Simulation summary

At the transition-state theory on r2SCAN+rVV10 level, the reaction benzotriazole → C6H4N3* + H* (by C-H scission) on clean ruthenium (0001) surface (1.01 nm² surface unit cell, gas-phase pressure of 10 Pa) (remark: this method missed its lab check on sticking probabilities; assumes that the H is carried off; with estimated vibrations) shows a log10 of the site-normalised net rate (s⁻¹) at 150 °C, parallel reactions not considered of 3.5, a log10 of the site-normalised net rate (s⁻¹) at 250 °C, parallel reactions not considered of 4.3, a log10 of the site-normalised net rate (s⁻¹) at 350 °C, parallel reactions not considered of 4.3 and a log10 of the site-normalised net rate (s⁻¹) at 450 °C, parallel reactions not considered of 4.3.
At the transition-state theory on HSE06-D3(BJ)//r2SCAN+rVV10 level, the reaction O-H* + Ru(EtCp)2 → O-Ru(EtCp)* + EtCpH (Ru(EtCp)2 = bis(ethylcyclopentadienyl)ruthenium) at a full inhibitor layer of trimethoxy(propyl)silane (bound by Si(nPr)(OMe)3 + H* → SiC5H13O2* + CH4O; 2.5 per nm²) on amorphous HfO2 with 6.7 OH per nm² (1.19 nm² cell, gas at 10 Pa) (remark: not checked against measurements; from a constrained structure, not a true saddle; one patch of a glass that a learned potential made; the final products' energy is unknown; with estimated vibrations) shows a log10 of the site-normalised net rate (s⁻¹) at 150 °C, parallel reactions not considered of -53.6, a log10 of the site-normalised net rate (s⁻¹) at 250 °C, parallel reactions not considered of -43.7 and a log10 of the site-normalised net rate (s⁻¹) at 350 °C, parallel reactions not considered of -37.0.
At the transition-state theory on ωB97M-V//r2SCAN+rVV10 level, the reaction Ru(CO)3(tmm·H)* + H2 → RuH(CO)3(tmm·H)* + H* (with that H on an atom that held the fragment, and then RuC7H8O3 leaves to the gas) on amorphous Ta2O5 (4.7 OH per nm²) with Ru(tmm)(CO)3 chemisorbed as O-Ru(CO)3(tmm·H)* via H transfer from O-H* to the tmm ligand (1.27 nm² surface unit cell, gas-phase pressure of 10 Pa) (remark: not checked against measurements; an upper limit; one patch of a glass that a learned potential made; the slab has a lower form) shows a log10 of the site-normalised net rate (s⁻¹) at 150 °C, parallel reactions not considered of -5.9, a log10 of the site-normalised net rate (s⁻¹) at 250 °C, parallel reactions not considered of -4.0, a log10 of the site-normalised net rate (s⁻¹) at 350 °C, parallel reactions not considered of -2.8 and a log10 of the site-normalised net rate (s⁻¹) at 450 °C, parallel reactions not considered of -1.8.
At the transition-state theory on HSE06-D3(BJ)//r2SCAN+rVV10 level, the reaction O-H* + MoO2Cl2 → O-MoO2Cl* + HCl at a full inhibitor layer of acetylacetone (enol) (bound by Hacac → C5H7O2* + H*; 0.7 per nm²) on amorphous SiO2 with 4.1 OH per nm² (1.45 nm² cell, gas at 10 Pa) (remark: not checked against measurements; one patch of a glass that a learned potential made; the slab has a lower form; with estimated vibrations) shows a log10 of the site-normalised net rate (s⁻¹) at 250 °C, parallel reactions not considered of 1.7, a log10 of the site-normalised net rate (s⁻¹) at 400 °C, parallel reactions not considered of 1.3 and a log10 of the site-normalised net rate (s⁻¹) at 550 °C, parallel reactions not considered of 1.1.
According to transition-state theory on rev-vdW-DF2//r2SCAN+rVV10, the reaction OH* + BuPO3H2 → O2P(OH)Bu* + H2O (BuPO3H2 = butylphosphonic acid) on non-crystalline Al2O3 with 7.2 surface OH groups per square nanometer (1.11 nm² surface unit cell, gas-phase pressure of 10 Pa) (remark: this method missed its lab check on sticking probabilities; no saddle was found; one patch of a glass that a learned potential made; other bonds change too; the path is probably at a poor site; the slab has a lower form; with estimated vibrations) has a log10 of the site-normalised net rate (s⁻¹) at 150 °C, parallel reactions not considered of -6.5, a log10 of the site-normalised net rate (s⁻¹) at 250 °C, parallel reactions not considered of -2.0, a log10 of the site-normalised net rate (s⁻¹) at 350 °C, parallel reactions not considered of 1.1 and a log10 of the site-normalised net rate (s⁻¹) at 450 °C, parallel reactions not considered of 1.9.
At the transition-state theory on r2SCAN+rVV10 level, the reaction Mo(C6H6)2 → C12H11Mo* + H* (by C-H scission, on the surface's metal atoms) at a full inhibitor layer of butanethiol (bound by BuSH → C4H9S* + ½ H2; 5.6 per nm²) on TiN (100), bare (1.78 nm² surface unit cell, gas-phase pressure of 10 Pa) (remark: not checked against measurements; a structure isn't fully relaxed; from a constrained structure, not a true saddle; its electronic state is in doubt; the final products' energy is unknown; the inhibitors move aside, over an unknown barrier; the reference layer relaxed to a lower form; with estimated vibrations) shows a log10 of the site-normalised net rate (s⁻¹) at 150 °C, parallel reactions not considered of -78.3, a log10 of the site-normalised net rate (s⁻¹) at 250 °C, parallel reactions not considered of -63.3 and a log10 of the site-normalised net rate (s⁻¹) at 350 °C, parallel reactions not considered of -53.1.
At the transition-state theory on rev-vdW-DF2//r2SCAN+rVV10 level, the reaction Mo(NMe2)4 → Mo(NMe2)3* + NMe2* (Mo(NMe2)4 = tetrakis(dimethylamido)molybdenum) at a full inhibitor layer of (dimethylamino)trimethylsilane (bound by SiMe3(NMe2) → SiC5H14N* + ½ H2; 2.0 per nm²), less one molecule per cell, on clean molybdenum (110) surface (1.54 nm² surface unit cell, gas-phase pressure of 10 Pa) (remark: not checked against measurements; with estimated vibrations) shows a log10 of the site-normalised net rate (s⁻¹) at 150 °C, parallel reactions not considered of 4.2, a log10 of the site-normalised net rate (s⁻¹) at 250 °C, parallel reactions not considered of 4.1 and a log10 of the site-normalised net rate (s⁻¹) at 350 °C, parallel reactions not considered of 3.9.
According to transition-state theory on HSE06-D3(BJ)//r2SCAN+rVV10, the reaction Mo(CO)6 → Mo(CO)5* + CO at a full inhibitor layer of 1,2,4-triazole (bound by triazole + NH2* → C2H2N3* + NH3; 3.4 per nm²), less one molecule per cell, on a-Si3N4 with an areal density of 4.3 per nm² for NH2 and 4.3 per nm² for NH (1.16 nm² surface unit cell, gas-phase pressure of 10 Pa) (remark: not checked against measurements; its edge-sharing tetrahedra may be unusually reactive; one patch of a glass that a learned potential made; the slab has a lower form; with estimated vibrations) has a log10 of the site-normalised net rate (s⁻¹) at 150 °C, parallel reactions not considered of -11.1, a log10 of the site-normalised net rate (s⁻¹) at 250 °C, parallel reactions not considered of -9.0 and a log10 of the site-normalised net rate (s⁻¹) at 350 °C, parallel reactions not considered of -7.6.
According to transition-state theory on rev-vdW-DF2//r2SCAN+rVV10, the reaction Ta(NMe2)5 → Ta(NMe2)4* + NMe2* (Ta(NMe2)5 = pentakis(dimethylamido)tantalum) at a full inhibitor layer of acetic acid (bound by AcOH → C2H3O2* + ½ H2; 7.4 per nm²), less one molecule per cell, on clean tungsten (110) surface (1.48 nm² surface unit cell, gas-phase pressure of 10 Pa) (remark: not checked against measurements; from a constrained structure, not a true saddle; the final products' energy is unknown; the inhibitors move aside, over an unknown barrier; with estimated vibrations) has a log10 of the site-normalised net rate (s⁻¹) at 150 °C, parallel reactions not considered of -82.7, a log10 of the site-normalised net rate (s⁻¹) at 250 °C, parallel reactions not considered of -68.1 and a log10 of the site-normalised net rate (s⁻¹) at 350 °C, parallel reactions not considered of -58.2.
At the transition-state theory on r2SCAN+rVV10 level, the reaction C3H9OSi* + H2O → C3H10OSi + OH* at a full inhibitor layer of (dimethylamino)trimethylsilane (bound by SiMe3(NMe2) + H* → SiC3H9* + C2H7N; 3.0 per nm²) on hydroxylated monoclinic ZrO2(-111), with 4.5 bridging OH per nm² (1.33 nm² cell, gas at 10 Pa) (remark: this method missed its lab check on layers' densities and losses; a higher saddle may lie on the way) shows a log10 of the site-normalised net rate (s⁻¹) at 150 °C, parallel reactions not considered of -1.0, a log10 of the site-normalised net rate (s⁻¹) at 250 °C, parallel reactions not considered of 0.0, a log10 of the site-normalised net rate (s⁻¹) at 350 °C, parallel reactions not considered of 0.1 and a log10 of the site-normalised net rate (s⁻¹) at 450 °C, parallel reactions not considered of 0.1.
According to transition-state theory on rev-vdW-DF2//r2SCAN+rVV10, the reaction O-H* + MoO2(acac)2 → O-MoO(OH)(acac)2* (MoO2(acac)2 = bis(acetylacetonato)dioxomolybdenum) on non-crystalline TiO2 with 4.1 surface OH groups per square nanometer (1.46 nm² surface unit cell, gas-phase pressure of 10 Pa) (remark: this method missed its lab check on sticking probabilities; a higher saddle may lie on the way; a lower path may exist; a lower, reacted state exists; one patch of a glass that a learned potential made; the product can fall back, so it assumes a further step that takes 1 s; with estimated vibrations) has a log10 of the site-normalised net rate (s⁻¹) at 150 °C, parallel reactions not considered of -7.9, a log10 of the site-normalised net rate (s⁻¹) at 250 °C, parallel reactions not considered of -9.3, a log10 of the site-normalised net rate (s⁻¹) at 350 °C, parallel reactions not considered of -10.7 and a log10 of the site-normalised net rate (s⁻¹) at 450 °C, parallel reactions not considered of -11.6.